{"formula": "hexagonal Ge4 Mn6 Si1 Sn1", "sg": "P6/mmm", "xc": "PBEsol", "spin polarisation near the Fermi level [%]": 16.88, "largest on-site spin moment [μB]": 1.921}
{"formula": "cubic F6 In1 V1", "sg": "Fm-3m", "xc": "PBEsol", "spin polarisation near the Fermi level [%]": 100, "largest on-site spin moment [μB]": 1.816}
{"formula": "UPdSb", "sg": "P63/mmc", "xc": "PBEsol", "spin polarisation near the Fermi level [%]": 35.67, "largest on-site spin moment [μB]": 2.068}
{"formula": "Ba6Re2N6O", "sg": "R-3", "case": "+1.6% biaxial strain in the (0001) plane", "xc": "PBEsol", "spin polarisation near the Fermi level [%]": -3.66, "largest on-site spin moment [μB]": 0.026, "strain energy [meV per atom]": 4.520, "average in-plane stress (σxx + σyy)/2 (tensile > 0) [GPa]": 2.009}
{"formula": "trigonal Ba1 Ge1 Ir1 O6", "sg": "P312", "case": "-1% isotropic strain within the (0001) plane", "xc": "r2SCAN", "spin polarisation near the Fermi level [%]": 81.86, "largest on-site spin moment [μB]": 1.540, "strain energy [meV per atom]": 2.389, "average in-plane stress (σxx + σyy)/2 (tensile > 0) [GPa]": -2.638}
{"formula": "tetragonal Ag2 Cu2 O3", "sg": "I4_1/amd", "case": "pressurized to 6 GPa", "xc": "WC", "spin polarisation near the Fermi level [%]": 3.61}
{"formula": "hexagonal Se6 Te2 V1 W3", "sg": "P-6m2", "xc": "r2SCAN+D3(BJ)", "spin polarisation near the Fermi level [%]": -33.16, "largest on-site spin moment [μB]": 1.046}
{"formula": "rhombohedral Ni3 Pt5", "sg": "R-3m", "xc": "r2SCAN", "spin polarisation near the Fermi level [%]": -39.48, "largest on-site spin moment [μB]": 1.033}
{"formula": "Hf3VSe8", "sg": "R-3m", "xc": "LDA", "spin polarisation near the Fermi level [%]": 55.82}
{"formula": "Na3Ag3Zn2NiO6", "sg": "P31m", "xc": "r2SCAN", "spin polarisation near the Fermi level [%]": -46.98, "largest on-site spin moment [μB]": 1.818}
{"formula": "cubic Ag1 Eu1 Pt4", "sg": "F-43m", "xc": "r2SCAN", "remark": "not the ground state", "spin polarisation near the Fermi level [%]": 63.08, "largest on-site spin moment [μB]": 6.348}
{"formula": "trigonal Gd2 In1 Pd6", "sg": "P-3m1", "case": "+1.5% strain along [0001], no Poisson relaxation", "xc": "PBEsol", "spin polarisation near the Fermi level [%]": -4.21, "largest on-site spin moment [μB]": 6.973, "strain energy [meV per atom]": 1.874, "uniaxial normal stress (compression negative) [GPa]": 2.042}
{"formula": "cubic Ba2 Bi1 Dy1 O6", "sg": "Fm-3m", "case": "pressurized to 6 GPa", "xc": "PBEsol", "spin polarisation near the Fermi level [%]": -97.67, "largest on-site spin moment [μB]": 4.895}
{"formula": "Ba2NiP2", "sg": "I4/mmm", "case": "at 3 GPa", "xc": "r2SCAN", "spin polarisation near the Fermi level [%]": -61.59, "largest on-site spin moment [μB]": 0.949}
{"formula": "trigonal Ac1 Mn1 O6 Te1", "sg": "P-31c", "xc": "BEEF-vdW", "spin polarisation near the Fermi level [%]": 95.82, "largest on-site spin moment [μB]": 3.678, "total-energy difference E − E(ordered P312) [meV per atom]": 1.003}
{"formula": "Ni2Co3Ru5", "sg": "Amm2", "case": "Amm2 order with 30% unlike pairs", "xc": "PBEsol", "spin polarisation near the Fermi level [%]": -20.36, "largest on-site spin moment [μB]": 1.531}